Ba$_2$Ni$_5$Ge$_4$ (C2/m, #12) | r2SCAN+rVV10 | density 6.88 g/cm³ | energy above competing phases 1 meV/atom | cohesive energy 4.60 eV/atom | states at Fermi level 0.61 per eV per atom
CaScSb (I4/mmm, #139) | PBEsol | density 4.30 g/cm³ | energy above competing phases 9 meV/atom | states at Fermi level 0.74 per eV per atom
Co8Pt (I4/mmm) | r²SCAN | density 10.74 g/cm³ | energy above competing phases 35 meV/atom | cohesive energy 4.85 eV/atom | states at Fermi level 0.71 per eV per atom
Ba$_2$MnZn$_2$As$_2$O$_2$ (I4/mmm, #139) | r²SCAN | density 6.13 g/cm³ | energy above competing phases 6 meV/atom | cohesive energy 3.96 eV/atom | states at Fermi level 0.05 per eV per atom
Ce$_2$Mn$_3$Cu$_9$P$_7$ (P$\bar{6}$, #174) | r²SCAN | density 6.68 g/cm³ | energy above competing phases 10 meV/atom | cohesive energy 4.21 eV/atom | states at Fermi level 0.10 per eV per atom
Ti$_2$AlSi$_3$ (Amm2, #38) | r2SCAN+rVV10 | density 3.96 g/cm³ | energy above competing phases 7 meV/atom | cohesive energy 5.24 eV/atom | states at Fermi level 0.33 per eV per atom
MgTaN$_2$ (I4$_1$/amd, #141) | r²SCAN | density 9.53 g/cm³ | energy above competing phases 72 meV/atom | cohesive energy 6.10 eV/atom | states at Fermi level 0.20 per eV per atom
AgCr$_2$Te$_4$ (Fd$\bar{3}$m, #227) | r²SCAN | density 6.32 g/cm³ | energy above competing phases -30 meV/atom | cohesive energy 3.09 eV/atom | states at Fermi level 0.38 per eV per atom
Mg$_2$Cd$_3$TeS$_4$ (I$\bar{4}$m2, #119) | r2SCAN+rVV10 | density 4.16 g/cm³ | energy above competing phases 51 meV/atom | cohesive energy 3.29 eV/atom
Mo2Si (I4/mcm) | r²SCAN | density 8.44 g/cm³ | energy above competing phases 60 meV/atom | cohesive energy 5.61 eV/atom | states at Fermi level 0.73 per eV per atom
Ca2ZnSi3 (Fmmm) | r²SCAN | density 3.08 g/cm³ | energy above competing phases -1 meV/atom | cohesive energy 3.77 eV/atom | states at Fermi level 0.34 per eV per atom
Ta$_3$C$_2$ (R$\bar{3}$m, #166) | r²SCAN | density 14.82 g/cm³ | cohesive energy 8.48 eV/atom | states at Fermi level 0.244 per eV per atom
Tl$_3$Sb$_2$Cl$_9$ (Pnma, #62) | r2SCAN+rVV10 | density 4.68 g/cm³ | energy above competing phases 24 meV/atom | cohesive energy 2.89 eV/atom
W$_3$Al (Pm$\bar{3}$n, #223) | r²SCAN | density 15.66 g/cm³ | energy above competing phases -13 meV/atom | cohesive energy 6.97 eV/atom | states at Fermi level 0.39 per eV per atom
tetragonal BiOBr (P4/nmm, #129) | r2SCAN+rVV10 | density 8.08 g/cm³ | energy above competing phases -90 meV/atom | cohesive energy 3.59 eV/atom [lab value: density 8.082 g/cm³ (tetragonal, 288 K)]
Ag$_2$CdSnS$_4$ (I$\bar{4}$2m, #121) | r2SCAN+rVV10 | density 4.94 g/cm³ | energy above competing phases 13 meV/atom | cohesive energy 3.36 eV/atom [lab value: Ag2CdSnS4 (orthorhombic, Cmc21): density 4.9521 g/cm³ (X-ray density)]